Simulation summary

With r2SCAN meta-GGA, we obtain for a GaB₂N₃(100) slab (Imm2, no. 44) (8.2 Å slab) an ionisation energy of 6.00 eV. With DFT-LDA, we obtain for a Cd₂ZnSeTe₂(010) slab (Imm2, no. 44) (10.9 Å slab) an ionisation energy of 5.31 eV.